According to rev-vdW-DF2, the reaction SiClI2* → SiClI* + I* on Si-terminated PtSi(011) (axes b < a < c) (remark: not checked against measurements; a bond is so stretched that an adsorbate may be little more than its pieces) has a reaction energy relative to isolated adsorbed species, without coadsorbate interactions of -0.16 eV. At the hybrid DFT (HSE06) level, La on Al's site in wurtzite AlN in P63mc (neutral) (remark: from a small supercell, whose images affect the defect strongly) shows an on-site IFC of La (softest axis) of 20.3 eV/Å², an intermediate principal on-site spring constant k_mid of lanthanum of 20.5 eV/Å² and a maximum principal value of the onsite force-constant tensor Φ_ii of the lanthanum atom of 20.5 eV/Å². At the r²SCAN+rVV10 with HSE06 band edges level, a tantalum interstitial defect (Ta_i) in γ-InSe in R3m (chemical potentials referenced to the elemental phases) (remark: a lower state may be missing; not checked against measurements) shows an E_form (E_F at midgap) of 2.88 eV and a ground-state defect charge for E_F − E_V = E_g/2 of 2 e. According to r²SCAN+rVV10 in VASP, C2H4 adsorbed on 4H-SiC(0001), with one H on each top Si atom (coverage 1.02 per nm², intact) (remark: not checked against measurements) has an E_slab+ads − E_slab − E_ads,free of -0.14 eV. At the CCSD(T)//ωB97X-D3(BJ) level, the gas-phase ion-pair formation e⁻ + AsMe2(NHMe) → AsMe(NHMe)⁺ + CH3⁻ + e⁻ (remark: not checked against measurements) shows a thermochemical onset at 0 K of 9.08 eV. According to r²SCAN on HSE06 geometries, a pair made of a fluorine interstitial defect and a fluorine interstitial defect (F_i–F_i) in alpha-quartz SiO2 in P3221 (charge -1, spin 1/2, about C1 symmetry, nucleus: O with 2 Si at 1.66 to 1.85 Å, with the most spin) (remark: this charge is never the stable one; HSE06, which gave the structure, may spread the hole too far; the sign means little, as η is near 1) has a C_Q(¹⁷O) of -7.12 MHz. At the DFT (PBEsol) level, La- and Nb-codoped o-HfO2 (Pca2₁), La at 3.12% and Nb at 3.12% of the cation sublattice (zero stress, single Hf30LaNbO64 SQS, single domain, axis 1 ∥ long axis, axis 3 ∥ P (fluorite reference)) (remark: not checked against measurements) shows a piezoelectric tensor component e33 of -1.43 C/m2, a piezoelectric tensor component e31 of -1.76 C/m2, a piezoelectric tensor component e32 of -1.44 C/m2, a piezoelectric tensor component e15 of -0.24 C/m2 and a piezoelectric tensor component e24 of 0.73 C/m2. At the HSE06 on r²SCAN geometries level, an O atom (bonded to 1 In and 3 Zn; 2.57 Å from the defect) at interstitial H (charge +1; as a hydroxyl; nearest metals Zn at 2.5 Å, Zn at 2.5 Å, Zn at 2.6 Å, Zn at 2.6 Å and Zn at 2.6 Å) in amorphous In-Zn oxide (In:Zn = 1:3) (remark: such values missed their lab check; a learned potential made the glass; includes a lasting rearrangement of the glass) shows a ¹⁷O quadrupolar coupling constant C_Q of 2.82 MHz.